Calculated properties

When alpha-Ga₄GeO₈ (C2/m, #12) is calculated with PBE0@PBE, the calculated direct band gap is 4.839 eV.